(1 0 0)-oriented β-SO3 surface
functional: r2SCAN
surface energy: 0.0 J/m²